crystal  symmetry  theory  remark  SiP–SnP mixing energy (R3m endmembers as reference) [meV atom⁻¹]
SnSi2P3  P1  HSE06+D3(BJ)  doubtful: it includes the strain energy of another functional's geometry  21.40